Computed values

With r2SCAN+rVV10, we obtain for tris(cyclopentadienyl)lanthanum adsorbed on a full inhibitor layer of butanethiol (bound by BuSH + OH* → C4H9S* + H2O; 3.3 per nm²), less one molecule per cell, on amorphous HfO2 with 6.7 OH/nm² (in-plane cell area 1.19 nm²) (remark: not checked against measurements; one patch of a glass that a learned potential made) a molecular adsorption energy (negative if bound) of -1.46 eV.